Calculated properties

crystal & space group & functional & result \\
\hline
Mg$_{17}$PdGa$_{11}$ & #8 & r2SCAN & nearest neighbours (Pd–Ga) 2.57 Å; nearest neighbours (Ga–Ga) 2.62 Å; nearest neighbours (Mg–Pd) 2.77 Å; nearest neighbours (Mg–Ga) 2.80 Å; nearest neighbours (Mg–Mg) 2.98 Å \\
BaCd2 & Imma & r2SCAN & nearest neighbours (Cd–Cd) 3.00 Å; nearest neighbours (Ba–Cd) 3.57 Å \\
Sc$_4$Sb$_2$N & #139 & r2SCAN & nearest neighbours (Sc–N) 2.17 Å; nearest neighbours (Sc–Sb) 2.96 Å \\
Tl2MnNpTe4 & P2/m & r2SCAN+rVV10 & nearest neighbours (Mn–Te) 2.95 Å; nearest neighbours (Np–Te) 3.02 Å; nearest neighbours (Tl–Te) 3.37 Å \\
lanthanum aluminum oxide & #2 & r2SCAN & nearest neighbours (Al–O) 1.73 Å; nearest neighbours (La–O) 2.34 Å \\
FeF3 & R-3 & r2SCAN+U+rVV10 & nearest neighbours (Fe–F) 1.94 Å \\
Ba$_{13}$Sn$_8$Si$_6$P$_{22}$ & #121 & r2SCAN+rVV10 & nearest neighbours (Si–P) 2.23 Å; nearest neighbours (Sn–P) 2.62 Å; nearest neighbours (Ba–P) 3.14 Å \\
CaPdPtGe$_2$ & #119 & r2SCAN & nearest neighbours (Pd–Ge) 2.50 Å; nearest neighbours (Pt–Ge) 2.50 Å; nearest neighbours (Ca–Ge) 3.30 Å \\
TaPt$_3$ & #11 & r2SCAN & nearest neighbours (Ta–Pt) 2.73 Å; nearest neighbours (Pt–Pt) 2.76 Å \\
PdRhO$_4$ & #14 & r2SCAN & nearest neighbours (Rh–O) 1.94 Å; nearest neighbours (Pd–O) 1.99 Å \\
Sc2Ru3Al & P63/mmc & r2SCAN & nearest neighbours (Ru–Ru) 2.56 Å; nearest neighbours (Ru–Al) 2.57 Å; nearest neighbours (Sc–Ru) 2.97 Å \\
Mg$_5$Ir$_2$ & #194 & r2SCAN & nearest neighbours (Mg–Ir) 2.58 Å \\
InCl3 & R-3 & r2SCAN+rVV10 & nearest neighbours (In–Cl) 2.53 Å \\
ScNi$_5$P & #123 & r2SCAN & nearest neighbours (Ni–P) 2.23 Å; nearest neighbours (Sc–Ni) 2.57 Å \\
Sr$_2$ZnGe$_2$ & #12 & r2SCAN & nearest neighbours (Zn–Ge) 2.62 Å; nearest neighbours (Ge–Ge) 2.68 Å; nearest neighbours (Sr–Ge) 3.19 Å \\
InTiVBr$_6$ & #5 & r2SCAN+U+rVV10 & nearest neighbours (Ti–Br) 2.59 Å; nearest neighbours (V–Br) 2.63 Å; nearest neighbours (In–Br) 3.18 Å \\
LaRu$_2$Al$_5$ & #71 & r2SCAN & nearest neighbours (Ru–Al) 2.41 Å; nearest neighbours (La–Ru) 3.25 Å \\
pyrochlore lanthanum dititanate & #227 & r2SCAN & nearest neighbours (Ti–O) 1.99 Å; nearest neighbours (La–O) 2.26 Å \\
PbPuV2O8 & No. 12 & r2SCAN+U & nearest neighbours (V–O) 1.65 Å; nearest neighbours (Pu–O) 2.20 Å; nearest neighbours (Pb–O) 2.53 Å \\
LaGaSb2 & C2221 & r2SCAN+rVV10 & nearest neighbours (Ga–Ga) 2.55 Å; nearest neighbours (Ga–Sb) 2.75 Å; nearest neighbours (Sb–Sb) 3.09 Å; nearest neighbours (La–Sb) 3.30 Å \\
Rb$_2$Pd$_3$S$_4$ & #70 & r2SCAN & nearest neighbours (Pd–S) 2.35 Å; nearest neighbours (Rb–S) 3.56 Å \\
Ca$_2$CdAsP & #36 & r2SCAN+rVV10 & nearest neighbours (Cd–P) 2.58 Å; nearest neighbours (Cd–As) 2.74 Å; nearest neighbours (Ca–P) 2.85 Å \\
La2Pd4InGa3 & P-4m2 & r2SCAN & nearest neighbours (Pd–Ga) 2.48 Å; nearest neighbours (Pd–In) 2.67 Å; nearest neighbours (La–Pd) 3.34 Å \\
Ca$_2$InBi$_6$ & #12 & r2SCAN+rVV10 & nearest neighbours (Bi–Bi) 3.04 Å; nearest neighbours (In–Bi) 3.18 Å; nearest neighbours (Ca–Bi) 3.33 Å \\
Sr$_2$GaBi$_4$ & #139 & r2SCAN+rVV10 & nearest neighbours (Bi–Bi) 3.36 Å; nearest neighbours (Sr–Ga) 3.36 Å \\
Y$_4$CS$_3$ & #65 & r2SCAN & nearest neighbours (Y–C) 2.52 Å; nearest neighbours (Y–S) 2.73 Å \\
Ra$_3$In$_2$O$_5$Cl$_2$ & #139 & r2SCAN & nearest neighbours (In–O) 2.07 Å; nearest neighbours (Ra–O) 2.79 Å; nearest neighbours (In–Cl) 3.21 Å \\
Fe2UI8 & No. 12 & r2SCAN+U+rVV10 & nearest neighbours (Fe–I) 2.54 Å; nearest neighbours (U–I) 3.00 Å \\
TaVSn & #63 & r2SCAN & nearest neighbours (Ta–V) 2.82 Å; nearest neighbours (V–Sn) 2.85 Å \\
LaAuIn2 & I4/mmm & r2SCAN & nearest neighbours (Au–In) 3.05 Å; nearest neighbours (La–Au) 3.11 Å; nearest neighbours (La–In) 3.39 Å \\
ZrTi$_2$AgC & #123 & r2SCAN & nearest neighbours (Ti–C) 2.11 Å; nearest neighbours (Zr–C) 2.25 Å; nearest neighbours (Zr–Ag) 2.98 Å \\
Sc$_2$TiZnN & #123 & r2SCAN & nearest neighbours (Ti–N) 2.07 Å; nearest neighbours (Sc–N) 2.18 Å; nearest neighbours (Sc–Zn) 3.00 Å \\